First-principles data

crystal	space group	method	result
orthorhombic IrPt$_2$Ag	Pmmm	MN15-L	mean density of states in a window of roughly ±0.2 eV centred on E$_F$ 1.052 states/eV per atom; ⟨v$_F$⟩ 3.025 10⁵ m/s
tetragonal Cu$_2$CdZnO$_4$	I-42m	DFT (r2SCAN)	elastic modulus C$_{44}$ 22.86 GPa; polycrystalline Poisson's ratio ν (Hill average) 0.357; longitudinal sound speed in the polycrystalline material 5.506 km/s; speed of sound (shear waves, polycrystal) 2.598 km/s; elastic Debye temperature θ$_D$ 391.2 K